A Ta atom (bonded to 5 N) of intact adsorbed Ta(NMe2)5 on bare C54-TiSi2(001) (coverage 0.64 per nm²) was studied in r2SCAN on r2SCAN+rVV10 geometries (remark: the thin slab distorts; the surface is metastable, as it has a lower form; at best metastable, as a reacted form is lower), where its ground-state partial charge on Ta from Bader analysis equals 2.56 e. A surface Ta atom (bonded to H and 3 N, and to C and Si of the adsorbate; 0.1 Å above the adsorbate-free surface's top heavy atom) beside reacted SiMe3(NMe2) (split into C4H12NSi (on Ta), CH2 (on Ta) and H (on Ta)) on bare θ-TaN(0001), ending in Ta (at a coverage of 1.12/nm²) was studied in r2SCAN on r2SCAN+rVV10 geometries (remark: the surface is metastable, as it has a lower form; other products may be lower), where its ground-state partial charge on Ta from Bader analysis equals 0.90 e and its Bader charge on Ta in the core-hole state, including the charge of the hole equals 0.23 e.